Formula  Space group  System  Theory  Remark  Result
tetragonal Pt₂CoAl₃ intermetallic  P4/mmm  -  PBEsol+DMFT  -  largest long-lived d-shell local moment in the paramagnetic state 0.234 μB; max. d-shell μ_inst 1.323 μB; m*/m_band 1.227
cubic titanium aluminum nitride Ti₃AlN₄  Pm3̄m  -  PBEsol+DMFT  -  largest long-lived d-shell local moment in the paramagnetic state 0.092 μB; max. d-shell μ_inst 1.426 μB; m*/m_band 1.224
tetragonal HfV₃Ru₄ intermetallic  P4/mmm  -  PBEsol+DMFT  -  largest long-lived d-shell local moment in the paramagnetic state 0.917 μB; max. d-shell μ_inst 2.053 μB; m*/m_band 1.475
orthorhombic hafnium cobalt nitride Hf₂CoN  Cmcm  uniaxially strained by -2.4% along [010]  PBEsol+DMFT  -  largest long-lived d-shell local moment in the paramagnetic state 0.316 μB; max. d-shell μ_inst 1.448 μB; m*/m_band 1.356
MnCuZn6  P4/mmm  -1% biaxial strain in the (001) plane  PBEsol+DMFT  -  largest long-lived d-shell local moment in the paramagnetic state 2.789 μB; max. d-shell μ_inst 3.048 μB
cubic ScHfCo₄ intermetallic  F4̄3m  -  PBEsol+DMFT  -  largest long-lived d-shell local moment in the paramagnetic state 0.245 μB; max. d-shell μ_inst 1.465 μB; m*/m_band 1.439
hexagonal cobalt cyanamide  P6₃/mmc  -  PBEsol+DMFT  -  largest long-lived d-shell local moment in the paramagnetic state 0.281 μB; max. d-shell μ_inst 1.326 μB; m*/m_band 1.592
ε-iron monosilicide  -  -  PBEsol+DMFT  -  largest long-lived d-shell local moment in the paramagnetic state 0.296 μB; max. d-shell μ_inst 1.622 μB
tetragonal lanthanum titanium gallium carbide LaTi₂GaC  P4/mmm  -  PBEsol+DMFT  -  largest long-lived d-shell local moment in the paramagnetic state 0.354 μB; max. d-shell μ_inst 1.613 μB; m*/m_band 1.413
trigonal hafnium tantalum niobium carbide HfTaNbC₃  P3m1  -  PBEsol+DMFT  -  largest long-lived d-shell local moment in the paramagnetic state 0.051 μB; max. d-shell μ_inst 1.655 μB; m*/m_band 1.023
Ti2Li  I4/mmm  -  PBEsol+DMFT  -  largest long-lived d-shell local moment in the paramagnetic state 0.103 μB; max. d-shell μ_inst 1.694 μB; m*/m_band 1.154
Mn5NiSn2N2  I4/mmm  -  PBEsol+DMFT  -  largest long-lived d-shell local moment in the paramagnetic state 3.091 μB; max. d-shell μ_inst 3.363 μB
tetragonal copper titanium phosphide CuTi₂P₃  P4̄m2  -  PBEsol+DMFT  -  largest long-lived d-shell local moment in the paramagnetic state 0.123 μB; max. d-shell μ_inst 1.590 μB; m*/m_band 1.123
monoclinic strontium chromium niobium oxide Sr₂CrNbO₆  C2/m  uniaxially strained by +3% along [010], zero transverse strain  PBEsol+DMFT  not the ground state  largest long-lived d-shell local moment in the paramagnetic state 2.895 μB; max. d-shell μ_inst 3.051 μB
cubic Mn₂CoSn intermetallic  F4̄3m  uniaxially strained by -2.4% along [111]  PBEsol+DMFT  -  largest long-lived d-shell local moment in the paramagnetic state 3.526 μB; max. d-shell μ_inst 3.682 μB
SrSc2TiO6  P-3m1  -  PBEsol+DMFT  -  largest long-lived d-shell local moment in the paramagnetic state 0.000 μB; max. d-shell μ_inst 1.146 μB